Computed values

## VMo4Ge3 in I4/mcm, (101) surface, 8.7 Å film
HSE06 results
WF: 4.32 eV

## Mg7Zn in P3m1, neutral Zn vacancy, 72-atom cell, Mg-rich
vdW-DF2 results
remark: doubtful: it includes the strain energy of another functional's geometry
formation energy E<sub>f</sub>: 0.57 eV

## CaLaAgSe<sub>3</sub> in #11, neutral Ag vacancy (V<sub>Ag</sub>), 24-atom supercell, referenced to the pure elements
PBEsol results
formation energy E<sub>f</sub>: 0.95 eV

## Ca4MgTe5 in R-3m, (11-20) surface, 4.4 Å film
LDA results
remark: doubtful: it includes the strain energy of another functional's geometry
E<sub>surf</sub>: 0.58 J/m2

## Mn3Ga2Al in Cmmm
PBEsol+DMFT results
long-time d-shell moment in the paramagnet (maximum over sites): 2.731 μB
largest instantaneous d-electron local moment: 3.090 μB

## Be4CdTe5 in I-4m2
r²SCAN+SOC results
remark: doubtful: it includes the strain energy of another functional's geometry
formation energy per atom: -0.44 eV atom⁻¹

## WRu<sub>2</sub>Pt in #123, neutral Ru on the Pt site (Ru<sub>Pt</sub>), 32-site supercell
r²SCAN results
average DOS within approximately ±0.4 eV of the Fermi level: 0.556 states/eV per atom

## Ti<sub>8</sub>C<sub>3</sub>N<sub>2</sub> in #12
GAM results
remark: doubtful: it includes the strain energy of another functional's geometry
formation energy per atom: -0.56 eV atom⁻¹

## ZrIrAs in #157, neutral As on the Ir site (As<sub>Ir</sub>), 27-site supercell
HISS results
average DOS within approximately ±0.4 eV of the Fermi level: 0.318 states/eV per atom

## Ta<sub>2</sub>NbW<sub>3</sub>C<sub>6</sub> in #8
r²SCAN results
average DOS within approximately ±0.4 eV of the Fermi level: 0.497 states/eV per atom

## Ti<sub>4</sub>VC<sub>2</sub>N<sub>3</sub> in #160
HSE06 results
average DOS within approximately ±0.4 eV of the Fermi level: 0.307 states/eV per atom

## PdAu3In2 in C2/m, (100) surface, 17.8 Å film
HSE06 results
WF: 4.33 eV